DFT results

According to r²SCAN+rVV10, Pbam Ti9Se2(010) on P213 RuGe(100) (remark: this method failed a lab check: work of separation) has an interfacial work of separation of 2.94 J/m^2.
According to r²SCAN, substitutional Ga on the Si site at the C49-TiSi2(021)/Si(110) interface (1.19×10¹⁴/cm²) (remark: an idealized interface; this method failed its lab check) has a change in electron barrier height upon doping of 0.11 eV.